First-principles data

compound  space group  system  method  remark  result
monoclinic hafnium oxide  -  N–Nb complex (N_O–Nb_Hf), charge -1, spin 1/2, on the O site with 4 Hf at a mean 2.20 Å, about C1 symmetry, nucleus: Nb with 6 O at 2.05 to 2.26 Å and 1 N at 2.12 Å, part of the defect and with the most spin  r²SCAN on HSE06 geometries  transition-metal guests' couplings missed their lab check; much of the isotropic part may be the PAW potential's error; the PAW potential put a test molecule's isotropic part far off; the orbital term is left out, and may be large; in a test radical the isotropic part was over 25% off the all-electron value  isotropic hyperfine parameter a(⁹³Nb) -278 MHz
Mg substituting for Si at the (011) twin boundary in MnP-type NiSi  -  3.01 solute atoms per nm²  DFT (r2SCAN)  the solute's site lies off the boundary plane  smallest distance between an magnesium atom and any nickel atom 2.44 Å; smallest distance between an magnesium atom and any silicon atom 2.72 Å; Bader charge of the Mg solute 1.59 e; segregation-induced normal expansion of the grain boundary, relative to the undecorated boundary 0.11 Å
Cl–Si(111) (one Si–Cl bond per top-layer atom)  -  C atom (in CH3; bonded to 3 H, and to Si of the surface) of reacted AlMe2(OiPr) (split into C4H10AlClO (with Cl from the slab, with no bond to the surface) and CH3 (on Si)), surface coverage 0.87 nm⁻²  PBEsol ΔSCF on r²SCAN+rVV10 geometries  not checked against measurements; other products may be lower  C 1s XPS chemical shift vs. gas-phase DMAI (its C bonded to 3 H and Al) -0.78 eV
α-cristobalite SiO₂(101) with 4.9 Si-H groups per nm²  -  C atom (in C5H9O2; bonded to 2 C and O) of reacted acetylacetone (enol) (turned into C5H9O2 (with H from the slab, on Si)), surface coverage 0.61 nm⁻²  HSE06 ΔSCF on r²SCAN+rVV10 geometries  not checked against measurements; other products may be lower  ΔEb(C 1s) relative to the C site in an isolated Hacac molecule bonded to O and 2 C (non-H neighbors at 1.31, 1.38 and 1.49 Å) -1.49 eV
a-InGaZnO₄ (cooling rate 3 K/ps)  -  O atom (bonded to 2 Ga and 1 Zn; 2.87 Å from the defect) at interstitial H (charge +1; as a hydroxyl; nearest metals Ga at 2.3 Å, Ga at 2.6 Å, In at 2.8 Å, Zn at 2.9 Å and In at 3.0 Å)  HSE06 on r²SCAN geometries  such values missed their lab check; a learned potential made the glass; includes a lasting rearrangement of the glass; the sign means little, as η is near 1  ¹⁷O QCC (C_Q) -5.78 MHz
the reactant complex of the gas-phase protolysis RuCl2(CO)3 + N2H4 → Ru(NH2NH)Cl(CO)3 + HCl  -  singlet  ωB97X-D3(BJ)  -  entropy change from the isolated reactants at 298 K and 1 bar -176.1 J/(mol K); Hirshfeld charge of the first reactant fragment -0.20 e
wurtzite aluminum nitride  P6₃mc, #186  S–vacancy complex (S_N–Va_N), lowest formation energy configuration for each q  hybrid DFT (HSE06)  not checked against measurements  P_min (q = 0), lowest principal value of the elastic dipole tensor Pij (P > 0 for expansion) 12.2 eV; middle principal value of the elastic dipole tensor Pij at q = 0 (positive = expands the crystal) 13.3 eV; maximum eigenvalue of the elastic dipole tensor Pij for q = 0 (positive = expansive) 26.5 eV
F-43m SiGe host with zinc incorporated at 1.56% of the silicon lattice positions (3.7×10²⁰ cm⁻³)  -  neutral dopants arranged periodically in an ordered alloy, fixed undoped r2SCAN cell, without spin-orbit interaction  TASK on r²SCAN geometries  the same calculation in HSE06 missed its lab check  calculated change in Eg with doping (host-like valence edge to host-like conduction edge) -0.157 eV